time-dependent LDA gives the rubidium europium chloride RbEuCl3 (Pm-3m, No. 221) a main EELS peak energy (TDDFT) of 21.2 eV.